Calculated properties

LDA predicts that lanthanum aluminum silicide (LaAlSi) in #109 has a formation energy of -0.7 eV/atom. r²SCAN gives Hf6Al3CN2 in #12 a lattice constant a of 5.546 Å, a lattice constant b of 9.605 Å, a lattice constant c of 7.408 Å, a density of 10.36 g/cm³, a mean distance to the nearest neighbour of 2.424 Å and a β of the conventional cell of 104.4 °.